Calculated properties

Compound & Case & Method & Remark & Result \\
\hline
monolayer of MoS2 & one impact of a neutral 5 eV F atom, incident along the normal, aimed at a point 0.1 Å from the highest Mo atom, on a line that passes 1.77 Å from S at the top and 1.80 Å from S at the top, slab at 0 K, depths below the host's highest atom, negative above it & r²SCAN molecular dynamics & one trajectory, not a mean & ΔPE at 106.8 fs 2.95 eV; ΔPE at 251.5 fs 2.56 eV; ΔPE at 390.4 fs 1.46 eV; ΔPE at 517.7 fs 1.38 eV; ΔPE at 661.4 fs 0.84 eV \\
amorphous In-Ga-Zn oxide (In:Ga:Zn = 1:3:6) & In atom (neighbours O at 2.12, 2.14, 2.18 and 2.20 Å; H at 1.84 Å; nearest metal Zn at 3.24 Å; 1.84 Å from the defect) at an O vacancy holding two H (charge 0; as two H on metals; the missing O was bonded to 3 In and 1 Zn; nearest metals Zn at 2.3 Å, In at 2.3 Å, In at 2.4 Å, In at 2.5 Å and In at 3.0 Å) & LAK on r²SCAN geometries & such values missed their lab check, which had only other elements; a learned potential made the glass & ¹¹⁵In NQCC (C_Q) -201 MHz; asymmetry ηQ of the quadrupole coupling tensor 0.69 \\